Calculated properties

DFT-r2SCAN gives amorphous Ga0.6Ti0.4O1.7 on GaN (remark: a learned potential made the glass) a gate insulator density ρ_ins of 4.125 g/cm3 and an electronic contribution to the insulator's dielectric constant of 3.747.